| Compound | Symmetry | Method | Result |
|---|---|---|---|
| C18H14N2 | #7 | HSE06 | computed minimum direct energy gap 3.92 eV; computed SOC-corrected band gap 3.80 eV |
| AlCaPd | #62 | r2SCAN | product of resistivity and electron mean free path along the least favourable axis 42.5 ×10⁻¹⁶ Ω m² |
| Ga2Y | #74 | r2SCAN | real part of the dielectric function at 633 nm 6.1; ε″(633 nm) 21 |
| LaMgRu | P-62m | r2SCAN | product of resistivity and electron mean free path along the least favourable axis 28.7 ×10⁻¹⁶ Ω m² |
| LaY5Al3 | P-62m | r2SCAN | average net Bader charge per La atom 0.52 e; average net Bader charge per Y atom 1.21 e; average net Bader charge per Al atom -2.20 e |
| beta-MnO5Te2 | - | r²SCAN+U | average Bader volume of Mn 10.3 Å³; average Bader volume of Te 18.1 Å³; average Bader volume of O 15.6 Å³ |
| Ag2ZnZr | #99 | r2SCAN | interband imaginary permittivity ε″ at 3 eV 8.4; interband imaginary permittivity ε″ at 5 eV 6.6 |
| GaMnPtRh | #47 | r2SCAN | ħω_p (intraband, unscreened) 4.08 eV; smallest eigenvalue of the unscreened plasma frequency tensor 3.19 eV; lowest-energy plasmon 14.47 eV; solar absorptance αs (opaque) 43 %; daylight transmittance of a 10 nm film 26 %; width of the hyperbolic region 0.00 eV |